First-principles data

orthorhombic Sc₂Zn₃Si (Fmmm) was studied in HSE06, where its theoretical band gap E_g equals 0.00 eV.